Relaxed structures from a DFT study of SiBrCl adsorbed on Sc/Si-terminated ScSi(010) (axes c < a < b)

They can include metastable forms and reference structures, such as a clean host or a free molecule. Learned potentials proposed many of the starting structures, and made any amorphous part.

A slab (BrClSc32Si33), relaxed in rev-vdW-DF2 with the first 32 atoms held:
67
Lattice="10.8048 0 0 -0.896 10.7675 0 0 0 25" pbc="T T F"
Sc 0.619 0.673 6
Sc 6.022 0.673 6
Sc 3.096 3.365 6
Sc 8.499 3.365 6
Sc 0.171 6.057 6
Sc 5.574 6.057 6
Sc 2.648 8.749 6
Sc 8.051 8.749 6
Si 3.321 0.673 6.562
Si 8.723 0.673 6.562
Si 0.395 3.365 6.562
Si 5.798 3.365 6.562
Si 2.873 6.057 6.562
Si 8.275 6.057 6.562
Si -0.053 8.749 6.562
Si 5.35 8.749 6.562
Si 4.559 2.019 8.182
Si 9.961 2.019 8.182
Si 1.634 4.711 8.182
Si 7.036 4.711 8.182
Si 4.111 7.403 8.182
Si 9.514 7.403 8.182
Si 1.186 10.095 8.182
Si 6.588 10.095 8.182
Sc 1.858 2.019 8.744
Sc 7.26 2.019 8.744
Sc 4.335 4.711 8.744
Sc 9.738 4.711 8.744
Sc 1.41 7.403 8.744
Sc 6.812 7.403 8.744
Sc 3.887 10.095 8.744
Sc 9.289 10.095 8.744
Sc 4.54 2.021 10.941
Sc 9.962 2.006 10.935
Sc 1.647 4.704 10.917
Sc 7.023 4.71 10.935
Sc 9.505 7.415 10.917
Sc 6.592 10.075 10.941
Sc 4.139 7.399 10.951
Sc 1.18 10.122 10.951
Si 1.84 2.035 11.537
Si 7.253 2.011 11.466
Si 4.338 4.715 11.535
Si 9.726 4.698 11.475
Si 1.435 7.43 11.473
Si 6.83 7.386 11.537
Si 3.886 10.093 11.488
Si 9.293 10.098 11.535
Si 0.182 6.068 12.935
Si 6.018 0.669 13.144
Si 8.471 3.335 13.076
Si 2.658 8.759 13.145
Si 0.608 0.715 13.199
Si 3.08 3.369 13.173
Si 5.616 6.049 13.199
Si 8.056 8.732 13.173
Sc 3.322 0.669 13.598
Sc 8.71 0.678 13.589
Sc 5.804 3.352 13.589
Sc 5.345 8.749 13.598
Sc 0.351 3.518 13.745
Sc 8.431 6.026 13.745
Sc 2.822 6.061 13.673
Sc -0.044 8.698 13.673
Si 0.773 6.711 15.423
Br 9.808 4.787 15.939
Cl 1.146 7.117 17.532

A slab (BrClSc32Si33), relaxed in rev-vdW-DF2 with the first 32 atoms held:
67
Lattice="10.8048 0 0 -0.896 10.7675 0 0 0 25" pbc="T T F"
Sc 0.619 0.673 6
Sc 6.022 0.673 6
Sc 3.096 3.365 6
Sc 8.499 3.365 6
Sc 0.171 6.057 6
Sc 5.574 6.057 6
Sc 2.648 8.749 6
Sc 8.051 8.749 6
Si 3.321 0.673 6.562
Si 8.723 0.673 6.562
Si 0.395 3.365 6.562
Si 5.798 3.365 6.562
Si 2.873 6.057 6.562
Si 8.275 6.057 6.562
Si -0.053 8.749 6.562
Si 5.35 8.749 6.562
Si 4.559 2.019 8.182
Si 9.961 2.019 8.182
Si 1.634 4.711 8.182
Si 7.036 4.711 8.182
Si 4.111 7.403 8.182
Si 9.514 7.403 8.182
Si 1.186 10.095 8.182
Si 6.588 10.095 8.182
Sc 1.858 2.019 8.744
Sc 7.26 2.019 8.744
Sc 4.335 4.711 8.744
Sc 9.738 4.711 8.744
Sc 1.41 7.403 8.744
Sc 6.812 7.403 8.744
Sc 3.887 10.095 8.744
Sc 9.289 10.095 8.744
Sc 4.559 1.991 10.948
Sc 9.954 2.025 10.941
Sc 1.599 4.718 10.929
Sc 7.026 4.694 10.941
Sc 4.108 7.403 10.938
Sc 9.543 7.404 10.937
Sc 1.198 10.102 10.945
Sc 6.601 10.104 10.924
Si 1.851 2.022 11.49
Si 7.255 2.02 11.52
Si 4.295 4.669 11.455
Si 9.714 4.715 11.533
Si 1.422 7.405 11.516
Si 6.852 7.423 11.472
Si 3.901 10.079 11.501
Si 9.302 10.098 11.499
Si 5.565 6.027 12.906
Si 6.073 0.594 13.088
Si 3.028 3.412 13.073
Si 2.634 8.798 13.115
Si 0.643 0.687 13.166
Si 8.458 3.355 13.194
Si 0.191 6.069 13.182
Si 8.065 8.759 13.153
Sc 8.738 0.664 13.59
Sc 0.372 3.374 13.594
Sc -0.041 8.767 13.598
Sc 3.396 0.762 13.745
Sc 2.958 6.105 13.72
Sc 8.24 6.076 13.661
Sc 5.344 8.633 13.718
Sc 5.653 3.27 13.838
Si 5.98 5.669 15.147
Cl 4.435 1.857 15.764
Br 4.109 7.434 15.967

A slab (BrClSc32Si33), relaxed in rev-vdW-DF2 with the first 32 atoms held:
67
Lattice="10.8048 0 0 -0.896 10.7675 0 0 0 25" pbc="T T F"
Sc 0.619 0.673 6
Sc 6.022 0.673 6
Sc 3.096 3.365 6
Sc 8.499 3.365 6
Sc 0.171 6.057 6
Sc 5.574 6.057 6
Sc 2.648 8.749 6
Sc 8.051 8.749 6
Si 3.321 0.673 6.562
Si 8.723 0.673 6.562
Si 0.395 3.365 6.562
Si 5.798 3.365 6.562
Si 2.873 6.057 6.562
Si 8.275 6.057 6.562
Si -0.053 8.749 6.562
Si 5.35 8.749 6.562
Si 4.559 2.019 8.182
Si 9.961 2.019 8.182
Si 1.634 4.711 8.182
Si 7.036 4.711 8.182
Si 4.111 7.403 8.182
Si 9.514 7.403 8.182
Si 1.186 10.095 8.182
Si 6.588 10.095 8.182
Sc 1.858 2.019 8.744
Sc 7.26 2.019 8.744
Sc 4.335 4.711 8.744
Sc 9.738 4.711 8.744
Sc 1.41 7.403 8.744
Sc 6.812 7.403 8.744
Sc 3.887 10.095 8.744
Sc 9.289 10.095 8.744
Sc 4.579 2.016 10.941
Sc 9.961 2.032 10.935
Sc 1.63 4.73 10.941
Sc 9.522 7.39 10.917
Sc 1.199 10.095 10.935
Sc 6.575 10.102 10.917
Sc 7.042 4.684 10.951
Sc 4.083 7.406 10.951
Si 1.865 2.027 11.465
Si 7.279 2.003 11.537
Si 4.336 4.712 11.488
Si 9.734 4.708 11.535
Si 1.393 7.42 11.537
Si 6.788 7.376 11.473
Si 3.885 10.091 11.535
Si 9.301 10.107 11.476
Si 8.04 8.737 12.936
Si 0.648 0.705 13.075
Si 3.1 3.369 13.144
Si 5.565 6.047 13.145
Si 6.039 0.669 13.173
Si 8.51 3.324 13.199
Si 0.166 6.074 13.173
Si 2.606 8.757 13.199
Sc 3.315 0.686 13.589
Sc 0.408 3.361 13.589
Sc 5.797 3.369 13.598
Sc 2.877 6.056 13.598
Sc 8.768 0.52 13.745
Sc 8.267 6.107 13.673
Sc 5.401 8.745 13.674
Sc -0.209 8.781 13.745
Si 7.45 8.096 15.422
Br 9.224 10.021 15.936
Cl 7.086 7.697 17.534

A slab (BrClSc32Si33), relaxed in rev-vdW-DF2 with the first 32 atoms held:
67
Lattice="10.8048 0 0 -0.896 10.7675 0 0 0 25" pbc="T T F"
Sc 0.619 0.673 6
Sc 6.022 0.673 6
Sc 3.096 3.365 6
Sc 8.499 3.365 6
Sc 0.171 6.057 6
Sc 5.574 6.057 6
Sc 2.648 8.749 6
Sc 8.051 8.749 6
Si 3.321 0.673 6.562
Si 8.723 0.673 6.562
Si 0.395 3.365 6.562
Si 5.798 3.365 6.562
Si 2.873 6.057 6.562
Si 8.275 6.057 6.562
Si -0.053 8.749 6.562
Si 5.35 8.749 6.562
Si 4.559 2.019 8.182
Si 9.961 2.019 8.182
Si 1.634 4.711 8.182
Si 7.036 4.711 8.182
Si 4.111 7.403 8.182
Si 9.514 7.403 8.182
Si 1.186 10.095 8.182
Si 6.588 10.095 8.182
Sc 1.858 2.019 8.744
Sc 7.26 2.019 8.744
Sc 4.335 4.711 8.744
Sc 9.738 4.711 8.744
Sc 1.41 7.403 8.744
Sc 6.812 7.403 8.744
Sc 3.887 10.095 8.744
Sc 9.289 10.095 8.744
Sc 4.56 2.017 10.942
Sc 1.629 4.709 10.943
Sc 7.026 4.72 10.91
Sc 4.119 7.396 10.908
Sc 9.516 7.402 10.941
Sc 6.59 10.1 10.943
Sc 9.959 2.021 10.956
Sc 1.19 10.091 10.954
Si 1.879 2.037 11.518
Si 7.247 2.015 11.489
Si 4.322 4.699 11.504
Si 9.741 4.724 11.489
Si 1.404 7.389 11.488
Si 6.823 7.418 11.505
Si 3.901 10.102 11.488
Si 9.274 10.073 11.518
Si 0.629 0.665 13.025
Si 8.443 3.416 13.043
Si 2.698 8.704 13.035
Si 5.572 6.059 13.147
Si 6.026 0.673 13.174
Si 3.09 3.359 13.185
Si 0.172 6.052 13.172
Si 8.057 8.757 13.185
Sc 5.797 3.372 13.583
Sc 2.874 6.061 13.587
Sc 8.268 6.057 13.582
Sc 5.345 8.746 13.587
Sc 3.291 0.604 13.747
Sc 8.771 0.749 13.734
Sc 0.325 3.314 13.733
Sc 0.012 8.781 13.742
Si 0.642 0.655 15.424
Cl 9.583 2.38 15.725
Br 1.718 9.586 15.93
